Calculated properties

* monoclinic ScInO3 [C2/m]: SevenNet-0+D3(BJ) (machine-learned potential) volume per atom 12.8 A^3/atom
* FeSi-type ruthenium monosilicide [P2_13], +3.6% biaxial strain parallel to (001): GGA-PBEsol volume per atom 13.4 A^3/atom
* cubic Ni2AgSn [Fm-3m]: GGA-PBE volume per atom 14.8 A^3/atom
* Li2TaNbO6 [R-3], -2% biaxial strain in the (10-10) plane: GGA-PBE volume per atom 10.6 A^3/atom